DFT results

[r2SCAN + Kubo-Greenwood on PBEsol geometries] Ru2Al3 (I4/mmm), randomly placed Ru atoms on Al sites, 3.0 per 100 lattice sites, or 5% of the Al sites, begun with parallel moments, atoms at rest, averaged over directions (remark: over 15% unsure, as the sampled cells differ; some moments ended antiparallel, which may not be the lowest order; this functional tends to overestimate metals' moments; relaxed without spin): ρ0↑ (↑ = spin parallel to the starting moments) = 210 micro-ohm cm, single-spin-channel residual resistivity ρ0 (spin antiparallel to the initial magnetisation) = 250 micro-ohm cm